Simulation summary

| Crystal | Space group | Theory | Energy of mixing from In2AsSb and Al2AsSb in the P-4m2 structure [meV/atom] |
|---|---|---|---|
| AlInAsSb | Pmm2 | DFT (PBE) | 14.47 |